Q: What does mBEEF give for the (110) facet of AgRuTi₄ (space group P4/mmm, #123) (6.4 Å film)?
A: The work function is 4.13 eV.